Calculated properties

According to PBE0-D3(BJ)//ωB97X-D3(BJ), dissociative electron capture by gaseous TiCl₃(NC₄H₈) to give TiCl₂(NC₄H₈)⁻ and atomic chlorine (ligand: pyrrolidino) (remark: not checked against measurements) has a thermochemical onset at 0 K of 2.92 eV.